First-principles data

Formula	System	Theory	Remark	Segregation energy from a substitutional site in bulk CoSi2 (negative if bound) [eV]
substitutional Cl on the Co sublattice at the Σ5 (310)/[001] STGB in fluorite CoSi2	on the Co site under the strongest compression, 1 solute/0.89 nm²	r2SCAN meta-GGA	not checked against measurements	1.37